Computed values

A Zn atom (bonded to 4 O at 1.94 to 1.99 Å) in amorphous InGaZnO₄ generated with a cooling rate of 3 K/ps (quenched, defect-free, sample ID 2) was studied in LAK on r2SCAN geometries (remark: such values missed their lab check; a learned potential made the glass), where its ⁶⁷Zn NMR quadrupolar coupling parameter C_Q equals 20.6 MHz.